formula, space group, system, method, remark, highest Γ-point phonon frequency [cm-1]
PdGeS₄, "P2/m, monoclinic", pressurized to 4 GPa, DFT-LDA, without LO-TO splitting, 361